DFT results

Formula, Symmetry, Theory, Mean distance from the C site to its 6 nearest neighbours [Å]
WC2SiO8, Pm, r²SCAN, 1.991